crystal; symmetry; case; functional; result
Cu3AgCl4; I-42m, no. 121; (001)-plane biaxial strain: +1.6%; HSEsol; volume per atom 21 Å^3/atom
Sc2CuAl3; Cm, no. 8; same cell size and shape as Y2CuAl3; r²SCAN; "electronic DOS in a window of about ±0.2 eV centered on the Fermi energy 0.667 states/eV per atom; intraband plasma frequency ω_p (isotropic average) 3.623 eV; direction-averaged ρλ 14.75 10⁻¹⁶ Ω m²"